Calculated properties

Calculations on cubic perovskite strontium ferrate(IV) [Pm-3m] (-1.5% biaxial strain parallel to (110)) with r²SCAN yield a lowest optical phonon at the zone centre (negative if imaginary) of 167.1 cm⁻¹. In experiments on unstrained PbTiO3 (tetragonal, P4mm), a = 3.904, c = 4.151 Å. Calculations on tetragonal PbTiO3 [P4mm] (-1% uniaxial strain along [100]) with r²SCAN (remark: doubtful: two programs disagree under PBEsol) yield a lattice constant c of 4.544 Å and a shortest distance from O to its first shell of neighbours of 1.741 Å. With r²SCAN, we obtain for CdZn2Se3 [P3m1] (at 3 GPa) (remark: without LO-TO splitting) a highest zone-center phonon frequency of 243 cm⁻¹. Calculations on B2 CoFe [Pm-3m] (-3% biaxial strain in the (111) plane, other dimensions held) with PET-OMat-S (machine-learned potential) yield an energy relative to the unstrained cell of 24.70 meV/atom and a mean in-plane stress, positive in tension of -8.384 GPa. Calculations on cubic MgY3N [Pm-3m] (-1.5% biaxial strain parallel to (001)) with PBEsol yield an energy relative to the unstrained cell of 5.149 meV/atom and a mean in-plane stress, positive in tension of -2.522 GPa. Calculations on orthorhombic potassium metatitanate [Imm2] with optB88-vdW yield a volume of 15.4 Å³ per atom. With r²SCAN, we obtain for rhombohedral KAg2AsCl6 [R-3] a volume of 28.8 Å³ per atom. Calculations on MnFe2Al3 [Cmmm] with HISS yield a density of states within about 0.4 eV of the Fermi level of 0.274 states/eV per atom and a largest spin moment on one atom of 3.942 μB.